{"compound": "LaCu4Zn2", "space_group": "I4/mmm", "method": "r2SCAN", "mean Bader charge (La) [e]": 1.39, "mean Bader charge (Cu) [e]": -0.37, "mean Bader charge (Zn) [e]": 0.05}
{"compound": "Ce4PaO10", "space_group": "I4/mmm", "method": "r2SCAN", "mean Bader charge (Ce) [e]": 2.36, "mean Bader charge (Pa) [e]": 2.97, "mean Bader charge (O) [e]": -1.24}
{"compound": "SrCu2Ge", "space_group": "P6_3/mmc", "method": "r2SCAN", "mean Bader charge (Sr) [e]": 1.36, "mean Bader charge (Cu) [e]": -0.34, "mean Bader charge (Ge) [e]": -0.67}
{"compound": "MgCu4Ge", "space_group": "F-43m", "method": "r2SCAN", "mean Bader charge (Mg) [e]": 1.62, "mean Bader charge (Cu) [e]": -0.30, "mean Bader charge (Ge) [e]": -0.43}
{"compound": "Zr2IrZn", "space_group": "Amm2", "method": "r2SCAN", "mean Bader charge (Zr) [e]": 1.55, "mean Bader charge (Ir) [e]": -2.07, "mean Bader charge (Zn) [e]": -1.03}
{"compound": "Sr2MgPd2Al", "space_group": "Ibam", "method": "r2SCAN", "mean Bader charge (Sr) [e]": 1.27, "mean Bader charge (Mg) [e]": 1.42, "mean Bader charge (Pd) [e]": -2.63, "mean Bader charge (Al) [e]": 1.30}
{"compound": "Eu3Ni6Si2", "space_group": "Im-3m", "method": "r2SCAN", "mean Bader charge (Eu) [e]": 1.10, "mean Bader charge (Ni) [e]": -0.43, "mean Bader charge (Si) [e]": -0.33}
{"compound": "ScHf4N4", "space_group": "I4/m", "method": "r2SCAN", "mean Bader charge (Sc) [e]": 1.47, "mean Bader charge (Hf) [e]": 1.66, "mean Bader charge (N) [e]": -2.03}
{"compound": "Ca2YAg9", "space_group": "R-3m", "method": "r2SCAN", "mean Bader charge (Ca) [e]": 1.37, "mean Bader charge (Y) [e]": 1.72, "mean Bader charge (Ag) [e]": -0.49}
{"compound": "CaCu2GaAl", "space_group": "Imm2", "method": "r2SCAN", "mean Bader charge (Ca) [e]": 1.38, "mean Bader charge (Cu) [e]": -0.81, "mean Bader charge (Ga) [e]": -0.99, "mean Bader charge (Al) [e]": 1.23}
{"compound": "LiAg5Br2Cl4", "space_group": "Amm2", "method": "r²SCAN+rVV10", "mean Bader charge (Li) [e]": 0.90, "mean Bader charge (Ag) [e]": 0.55, "mean Bader charge (Br) [e]": -0.49, "mean Bader charge (Cl) [e]": -0.66}
{"compound": "ordered Ba3Mg0.5Zn0.5", "space_group": "I4/mmm", "method": "r2SCAN", "mean Bader charge (Ba) [e]": 0.44, "mean Bader charge (Mg) [e]": -1.21, "mean Bader charge (Zn) [e]": -1.42}
{"compound": "ZrPtAgIn", "space_group": "F-43m", "method": "r2SCAN", "mean Bader charge (Zr) [e]": 1.69, "mean Bader charge (Pt) [e]": -1.60, "mean Bader charge (Ag) [e]": -0.48, "mean Bader charge (In) [e]": 0.39}
{"compound": "Pt8Cu2Ga", "space_group": "C2/m", "method": "r2SCAN", "mean Bader charge (Pt) [e]": -0.23, "mean Bader charge (Cu) [e]": 0.43, "mean Bader charge (Ga) [e]": 1.01}
{"compound": "Pb2V3O9", "space_group": "Cc", "method": "r²SCAN+U", "mean Bader charge (Pb) [e]": 1.53, "mean Bader charge (V) [e]": 2.25, "mean Bader charge (O) [e]": -1.09}
{"compound": "Rb2Sc4O7", "space_group": "P-31m", "method": "r2SCAN", "mean Bader charge (Rb) [e]": 0.83, "mean Bader charge (Sc) [e]": 2.05, "mean Bader charge (O) [e]": -1.41}
{"compound": "ScGeF7", "space_group": "P2_1/m", "method": "r2SCAN", "mean Bader charge (Sc) [e]": 2.33, "mean Bader charge (Ge) [e]": 2.85, "mean Bader charge (F) [e]": -0.74}
{"compound": "Rh3As2", "space_group": "P2_1/m", "method": "r2SCAN", "mean Bader charge (Rh) [e]": -0.12, "mean Bader charge (As) [e]": 0.19}
{"compound": "BaMgInSn2", "space_group": "I-4m2", "method": "r2SCAN", "mean Bader charge (Ba) [e]": 1.26, "mean Bader charge (Mg) [e]": 1.47, "mean Bader charge (In) [e]": -0.25, "mean Bader charge (Sn) [e]": -1.24}
{"compound": "Tl3ScPu2Te6", "space_group": "C2/m", "method": "r²SCAN+rVV10", "mean Bader charge (Tl) [e]": 0.48, "mean Bader charge (Sc) [e]": 1.70, "mean Bader charge (Pu) [e]": 1.57, "mean Bader charge (Te) [e]": -1.05}
{"compound": "La13Gd3O24", "space_group": "P1", "method": "r2SCAN", "mean Bader charge (La) [e]": 2.10, "mean Bader charge (Gd) [e]": 2.12, "mean Bader charge (O) [e]": -1.40}
{"compound": "CaMnCmTiO6", "space_group": "Pc", "method": "r²SCAN+U", "mean Bader charge (Ca) [e]": 1.60, "mean Bader charge (Mn) [e]": 1.84, "mean Bader charge (Cm) [e]": 2.12, "mean Bader charge (Ti) [e]": 2.35, "mean Bader charge (O) [e]": -1.32}
{"compound": "Sr3Ni3Cu", "space_group": "Cmcm", "method": "r2SCAN", "mean Bader charge (Sr) [e]": 1.19, "mean Bader charge (Ni) [e]": -0.98, "mean Bader charge (Cu) [e]": -0.63}
{"compound": "Sc6C3S2", "space_group": "C2/m", "method": "r2SCAN", "mean Bader charge (Sc) [e]": 1.65, "mean Bader charge (C) [e]": -2.28, "mean Bader charge (S) [e]": -1.53}
{"compound": "SrThP2", "space_group": "R-3m", "method": "r²SCAN+rVV10", "mean Bader charge (Sr) [e]": 1.44, "mean Bader charge (Th) [e]": 2.10, "mean Bader charge (P) [e]": -1.77}
{"compound": "Cs2IrI2Cl4", "space_group": "I4/mmm", "method": "r²SCAN+rVV10", "mean Bader charge (Cs) [e]": 0.86, "mean Bader charge (Ir) [e]": 0.89, "mean Bader charge (I) [e]": -0.19, "mean Bader charge (Cl) [e]": -0.55}
{"compound": "Cs2Ce3Br8", "space_group": "P-1", "method": "r²SCAN+U", "mean Bader charge (Cs) [e]": 0.87, "mean Bader charge (Ce) [e]": 1.49, "mean Bader charge (Br) [e]": -0.78}
{"compound": "KCeP2S6", "space_group": "P2_1/c", "method": "r2SCAN", "mean Bader charge (K) [e]": 0.85, "mean Bader charge (Ce) [e]": 1.95, "mean Bader charge (P) [e]": 1.40, "mean Bader charge (S) [e]": -0.93}
{"compound": "Pd8CuAl2", "space_group": "C2/m", "method": "r2SCAN", "mean Bader charge (Pd) [e]": -0.52, "mean Bader charge (Cu) [e]": 0.26, "mean Bader charge (Al) [e]": 1.97}
{"compound": "C12H10Cl2CsN2O4", "space_group": "P-1", "method": "r²SCAN+rVV10", "mean Bader charge (Cs) [e]": 0.92, "mean Bader charge (C) [e]": 0.44, "mean Bader charge (O) [e]": -1.22, "mean Bader charge (N) [e]": -1.26, "mean Bader charge (H) [e]": 0.15, "mean Bader charge (Cl) [e]": -0.17}
{"compound": "RbBS2O8", "space_group": "P4/ncc", "method": "r2SCAN", "mean Bader charge (Rb) [e]": 0.93, "mean Bader charge (B) [e]": 2.45, "mean Bader charge (S) [e]": 4.06, "mean Bader charge (O) [e]": -1.44}
{"compound": "Ba2Ta6O15(TeO3)2", "space_group": "C2/m", "method": "r2SCAN", "mean Bader charge (Ba) [e]": 1.69, "mean Bader charge (Ta) [e]": 3.06, "mean Bader charge (Te) [e]": 2.36, "mean Bader charge (O) [e]": -1.26}